Compound, Symmetry, Case, Method, Remark, Result
Ba6Re2N6O, "R-3, rhombohedral", under biaxial strain of +0.8% in the (0001) plane, DFT-HSE06, -, "near-Fermi-level density of states (DOS, window half-width ≈ 0.4 eV) 0.387 states/eV per atom; largest on-site spin moment 0.094 Bohr magnetons"
Mn3Fe4Co, P2/m, -, DFT-r2SCAN, doubtful, computed electronic band gap 0.00 eV
LuInOSe2, "P4/nmm, tetragonal", -, MACE-MPA-0 (machine-learned potential), -, polycrystalline shear modulus in the Voigt-Reuss-Hill approximation 26.21 GPa; Young's modulus (Voigt–Reuss–Hill average) 69.69 GPa; VRH Poisson's ratio 0.330; polycrystalline longitudinal sound velocity 3.777 km s⁻¹; vt (polycrystal) 1.904 km s⁻¹; θD from elastic constants 229.3 K
BaLaFeHfO6, "I-4, tetragonal", -, DFT-HSE06, not the ground state, net magnetization 0.50 μ_B/atom